Simulation summary

When ordered GaP0.25Sb0.75 (No. 8) is calculated with v2-sregTM, the density of states within about 0.4 eV of the Fermi energy is 0.049 states/eV per atom.
We ran LDA on arsenic on the silicon site (As_Si) (next to 3 Si, 5 Ta and 2 V) in Ta4V2Si5 (tantalum vanadium silicide) (No. 15) (sublattice concentration 1/20) (remark: doubtful: it includes the strain energy of another functional's geometry) and found that its substitutional energy is 0.65 eV.
We ran PBEsol on scandium on the barium site (ScBa) in cubic perovskite BaMoO3 (Sc doping level: 25%) (remark: doubtful: the cell's symmetry or starting geometry may have kept it from a lower structure) and found that its density of states within about 0.4 eV of the Fermi energy is 0.570 states/eV per atom.
When a neutral zinc antisite on the silver site (ZnAg) (site 1 of 5) in intermetallic Ag12Zn3Ga (No. 123) (32-site supercell) is calculated with r²SCAN+SOC, the density of states within about 0.4 eV of the Fermi energy is 0.296 states/eV per atom.
When a neutral oxygen monovacancy (VO) in CrSnO2 (chromium tin oxide) (No. 166) (28-atom simulation cell, with respect to the elemental phases) is calculated with PBEsol, the defect formation enthalpy ΔH_f is 4.07 eV.
We ran PBEsol on intermetallic Pd5Ni4 (No. 71) and found that its magnetic moment is 0.52 μ_B/atom.
We ran r²SCAN+SOC on the (100) surface of V7Pt (I4/mmm) (4.2 Å film) (remark: doubtful: it includes the strain energy of another functional's geometry) and found that its specific surface energy is 2.78 J/m2.
We ran PBEsol on copper on the platinum site (CuPt) (site 1 of 2) in intermetallic RhPt3 (No. 123) ((001)-oriented, in-plane biaxial strain of +2.4%, 1 of 24 sites doped) and found that its lattice parameter a is 3.977 Å, its c lattice constant is 3.748 Å, its doped-site bond distance d_avg, averaged over the 12 nearest neighbours is 2.728 Å and its relative variation of the volume per atom is -0.524 %.
We ran HSE06 on the (110) face of intermetallic V4W3Mn (No. 123) (6.4 Å thin film) and found that its calculated band-gap energy is 0.00 eV.
When Co substituting for Hf (4-fold site) in Hf3Ge2 (P4/mbm) (1 in 18) is calculated with BEEF-vdW (remark: doubtful: it includes the strain energy of another functional's geometry), the substitutional energy is 1.57 eV.
We ran LDA on Al4Ga4SeSTe10 (No. 1) (remark: doubtful: it includes the strain energy of another functional's geometry) and found that its enthalpy of formation is -0.40 eV/atom.
When the (001) face of Ca2BiF (calcium bismuth fluoride) (No. 14) (13.8 Å thin film) is calculated with vdW-DF3-opt1 (remark: doubtful: it includes the strain energy of another functional's geometry), the specific surface energy is 0.51 J/m2.